First-principles data

Task: estimate the r2SCAN result for N on O's site next to interstitial Cu in alpha-Al2O3 [R-3c] (in its lowest form at each charge) (remark: the supercell may bias an open shell's anisotropy; not checked against measurements).
Answer: dE_f/dε_∥ ((001) biaxial strain, tension positive, charge state +2, EF = E_VBM) -6 meV/%, rate of change of the formation energy with uniaxial-stress tensile strain along [100], q = +2, Fermi energy at the valence band edge, lowest value over orientations -9 meV/% and maximum strain derivative of the defect formation energy over orientations, uniaxial tension along [100], charge state +2, Fermi level at the VBM 7 meV/%

Task: estimate the DD-r²SCAN result for a Ti dopant on a Mg site (Ti_{Mg}) in MgO [#225] (in its lowest form at each charge) (remark: the supercell may bias an open shell's anisotropy; not checked against measurements).
Answer: biaxial strain coefficient of the formation energy, (001) plane, tensile strain positive, charge state q = 0 -66 meV/% and dE_f/dε (uniaxial stress ∥ [110], tensile ε > 0, q = 0) -31 meV/%

Q: What does r2SCAN give for Li on Zn's site next to interstitial F in InGaZnO4 [P2/m] (with its cations ordered, in its lowest form at each charge) (remark: the supercell may bias an open shell's anisotropy; not checked against measurements)?
A: The dE_f/dε_∥ ((001) biaxial strain, tension positive, charge state -1, EF = E_VBM) is -220 meV/% and the dE_f/dε (uniaxial stress ∥ [100], tensile ε > 0, q = -1, EF = E_VBM) is -63 meV/%.

Task: estimate the r2SCAN result for W on Hf's site next to interstitial H in monoclinic HfO2 [P21/c] (in its lowest form at each charge) (remark: the supercell may bias an open shell's anisotropy; not checked against measurements).
Answer: dE_f/dε_∥ ((001) biaxial strain, tension positive, charge state -1, EF = E_VBM) -84 meV/% and dE_f/dε (uniaxial stress ∥ [100], tensile ε > 0, q = -1, EF = E_VBM) -81 meV/%

Task: estimate the DD-r²SCAN result for interstitial Ir in α-quartz SiO2 [P3221] (in its lowest form at each charge) (remark: the supercell may bias an open shell's anisotropy; not checked against measurements).
Answer: dE_f/dε_∥ ((001) biaxial strain, tension positive, charge state +1, EF = E_VBM) -101 meV/%, rate of change of the formation energy with uniaxial-stress tensile strain along [100], q = +1, Fermi energy at the valence band edge, lowest value over orientations -54 meV/% and maximum strain derivative of the defect formation energy over orientations, uniaxial tension along [100], charge state +1, Fermi level at the VBM -21 meV/%

Task: estimate the HSE06 result for a Ge dopant on a Ti site (Ge_{Ti}) in anatase (TiO2) (in its lowest form at each charge) (remark: the supercell may bias an open shell's anisotropy; not checked against measurements).
Answer: dE_f/dε_∥ ((001) biaxial strain, tension positive, charge state +1, EF = E_VBM) 36 meV/%, rate of change of the formation energy with uniaxial-stress tensile strain along [100], q = +1, Fermi energy at the valence band edge, lowest value over orientations -3 meV/% and maximum strain derivative of the defect formation energy over orientations, uniaxial tension along [100], charge state +1, Fermi level at the VBM 32 meV/%

Task: estimate the r2SCAN result for an Ag dopant on a Hf site (Ag_{Hf}) in HfZrO4 [#7] (an ordered alloy, in its lowest form at each charge) (remark: the supercell may bias an open shell's anisotropy; not checked against measurements).
Answer: dE_f/dε_∥ ((001) biaxial strain, tension positive, charge state -2, EF = E_VBM) -57 meV/% and dE_f/dε (uniaxial stress ∥ [100], tensile ε > 0, q = -2, EF = E_VBM) 8 meV/%

Task: estimate the r2SCAN result for technetium incorporated on the gallium sublattice in beta-gallium(III) oxide [C2/m] (most favourable atomic arrangement for each defect charge) (remark: the supercell may bias an open shell's anisotropy; not checked against measurements).
Answer: dE_f/dε_∥ ((001) biaxial strain, tension positive, charge state +2, EF = E_VBM) -35 meV/% and dE_f/dε (uniaxial stress ∥ [100], tensile ε > 0, q = +2, EF = E_VBM) 18 meV/%

Q: What does r2SCAN give for a Rh dopant on a Si site (Rh_{Si}) in beta-Si3N4 (in its lowest form at each charge) (remark: the supercell may bias an open shell's anisotropy; not checked against measurements)?
A: The biaxial strain coefficient of the formation energy, (001) plane, tensile strain positive, charge state q = 0 is -160 meV/%, the strain derivative of the defect formation energy for uniaxial stress along [100] (tensile strain positive), charge state 0, minimum over defect orientations is -160 meV/% and the maximum ∂E_form/∂ε over orientations, uniaxial tension along [100] with lateral relaxation, charge state 0 is 11 meV/%.

Q: What does r2SCAN give for a Ni dopant on a Zr site (Ni_{Zr}) in monoclinic ZrO2 [#14] (in its lowest form at each charge) (remark: the supercell may bias an open shell's anisotropy; not checked against measurements)?
A: The dE_f/dε_∥ ((001) biaxial strain, tension positive, charge state -2, EF = E_VBM) is -21 meV/% and the dE_f/dε (uniaxial stress ∥ [100], tensile ε > 0, q = -2, EF = E_VBM) is -82 meV/%.

Q: What does HSEsol give for Ga on Ge's site in rutile GeO2 [P42/mnm] (in its lowest form at each charge) (remark: the supercell may bias an open shell's anisotropy; not checked against measurements)?
A: The biaxial strain coefficient of the formation energy, (001) plane, tensile strain positive, charge state q = 0 is -71 meV/% and the dE_f/dε (uniaxial stress ∥ [100], tensile ε > 0, q = 0) is -19 meV/%.

Q: What does HSE06 give for Cr on La's site in hexagonal La2O3 [P-3m1] (in its lowest form at each charge) (remark: the supercell may bias an open shell's anisotropy; not checked against measurements)?
A: The biaxial strain coefficient of the formation energy, (001) plane, tensile strain positive, charge state q = 0 is 155 meV/%, the strain derivative of the defect formation energy for uniaxial stress along [100] (tensile strain positive), charge state 0, minimum over defect orientations is 11 meV/% and the maximum ∂E_form/∂ε over orientations, uniaxial tension along [100] with lateral relaxation, charge state 0 is 58 meV/%.

Task: estimate the r2SCAN result for Ir on In's site in bixbyite In2O3 [Ia-3] (in its lowest form at each charge) (remark: the supercell may bias an open shell's anisotropy; not checked against measurements).
Answer: biaxial strain coefficient of the defect formation energy ((001) plane, tensile positive), lowest value over all orientations, charge state +2, Fermi energy at the valence-band edge 6 meV/%, (dE_f/dε_∥)_max over orientations, (001) biaxial strain, tension positive, q = +2, EF = E_VBM 44 meV/%, rate of change of the formation energy with uniaxial-stress tensile strain along [110], q = +2, Fermi energy at the valence band edge, lowest value over orientations -4 meV/% and maximum strain derivative of the defect formation energy over orientations, uniaxial tension along [110], charge state +2, Fermi level at the VBM 28 meV/%

Task: estimate the HSE06 result for a vacancy–vacancy defect pair (V_{O}–V_{O}) in ZrSiO4 [#141] (in its lowest form at each charge) (remark: not checked against measurements).
Answer: dE_f/dε_∥ ((001) biaxial strain, tension positive, charge state +4, EF = E_VBM) -103 meV/% and dE_f/dε (uniaxial stress ∥ [100], tensile ε > 0, q = +4, EF = E_VBM) -49 meV/%

Task: estimate the HSEsol result for a Cu dopant on a Sn site (Cu_{Sn}) in cassiterite (SnO2) (in its lowest form at each charge) (remark: the supercell may bias an open shell's anisotropy; not checked against measurements).
Answer: dE_f/dε_∥ ((001) biaxial strain, tension positive, charge state +1, EF = E_VBM) 15 meV/% and dE_f/dε (uniaxial stress ∥ [100], tensile ε > 0, q = +1, EF = E_VBM) 3 meV/%

Q: What does DD-r²SCAN give for a B dopant on a Si site (B_{Si}) in hafnon (HfSiO4) (in its lowest form at each charge) (remark: the supercell may bias an open shell's anisotropy; not checked against measurements)?
A: The biaxial strain coefficient of the formation energy, (001) plane, tensile strain positive, charge state q = 0 is 47 meV/%, the strain derivative of the defect formation energy for uniaxial stress along [100] (tensile strain positive), charge state 0, minimum over defect orientations is -16 meV/% and the maximum ∂E_form/∂ε over orientations, uniaxial tension along [100] with lateral relaxation, charge state 0 is 62 meV/%.

Q: What does HSE06 give for a F–F defect pair (F_{O}–F_{O}) in cubic Y2O3 [#206] (in its lowest form at each charge) (remark: the supercell may bias an open shell's anisotropy; not checked against measurements)?
A: The biaxial strain coefficient of the defect formation energy ((001) plane, tensile positive), lowest value over all orientations, charge state -1, Fermi energy at the valence-band edge is -112 meV/%, the (dE_f/dε_∥)_max over orientations, (001) biaxial strain, tension positive, q = -1, EF = E_VBM is -77 meV/%, the rate of change of the formation energy with uniaxial-stress tensile strain along [110], q = -1, Fermi energy at the valence band edge, lowest value over orientations is -54 meV/% and the maximum strain derivative of the defect formation energy over orientations, uniaxial tension along [110], charge state -1, Fermi level at the VBM is -21 meV/%.

Q: What does HSE06 give for a Fe dopant on a Si site (Fe_{Si}) in sinoite (Si2N2O) (in its lowest form at each charge) (remark: the supercell may bias an open shell's anisotropy; not checked against measurements)?
A: The dE_f/dε_∥ ((001) biaxial strain, tension positive, charge state -2, EF = E_VBM) is -248 meV/% and the dE_f/dε (uniaxial stress ∥ [100], tensile ε > 0, q = -2, EF = E_VBM) is -142 meV/%.

Task: estimate the HSE06 result for a N–H defect pair (N_{Ge}–H_{i}) in diamond-cubic Ge (in its lowest form at each charge) (remark: unreliable, as a carrier is only weakly bound).
Answer: dE_f/dε_∥ ((001) biaxial strain, tension positive, charge state -1, EF = E_VBM) 32 meV/%, rate of change of the formation energy with uniaxial-stress tensile strain along [110], q = -1, Fermi energy at the valence band edge, lowest value over orientations -23 meV/% and maximum strain derivative of the defect formation energy over orientations, uniaxial tension along [110], charge state -1, Fermi level at the VBM 54 meV/%